Simulation summary

AlCu5Ni6 in #71, uniaxial strain ∥ [010]: -1% by PET-OMat-S (machine-learned potential) -> volume per atom 11.3 Å3/atom
TiHfGe2O8 in #82, (001) in-plane biaxial strain of -1.6% by GGA-PBEsol -> volume per atom 9.6 Å3/atom
SrPdTl in P-62m by PET-OMat-S (machine-learned potential) -> stiffness matrix element C44 26.30 GPa, Poisson's ratio (Hill) 0.307, speed of sound (longitudinal, polycrystalline) 2.942 km/s, aggregate shear-wave velocity V_S 1.552 km/s, Debye temperature from elastic constants 173.8 K
Ca4MgTe5 in R-3m by SOGGA -> theoretical minimum vertical band gap 2.262 eV